According to r2SCAN on r2SCAN+rVV10 geometries, an isolated slab with 6 metal-atom layers built from bulk ferroelectric Pca21 Hf$_{0.5}$Zr$_{0.5}$O$_{2}$ in the (100) orientation (c as the polar axis, Hf layers alternating with Zr layers, each surface carrying 2 adsorbed HCl per 26 Å²) (remark: not checked against measurements; the bare film is only metastable) has an average adsorption energy E$_{ads}$ per HCl molecule, referenced to the clean slab (negative if favourable) of -1.288 eV.
According to r2SCAN+rVV10, a free-standing (100) film of 6 cation layers cut from antipolar orthorhombic (Pbca) ZrO2 (indexed on a 10.1 × 5.3 × 5.1 Å cell, with 1 H2O taken up on each face per 27 Å² cell) (remark: this method missed its lab check; the bare film is only metastable) has an average adsorption energy E$_{ads}$ per H$_{2}$O molecule, referenced to the clean slab (negative if favourable) of -1.928 eV.
At the r2SCAN+rVV10 level, an isolated slab with 6 metal-atom layers built from bulk ferroelectric Pca21 HfO$_{2}$ in the (011) orientation (polar along c, added OH⁻/H⁺ ion pairs at 1 per 37 Å² cell, anion on the positive face and cation on the negative) (remark: not checked against measurements; the bare film is only metastable) shows a H$_{2}$O adsorption energy per pair of charges placed on the faces, relative to the clean slab (negative if exothermic) of -3.487 eV.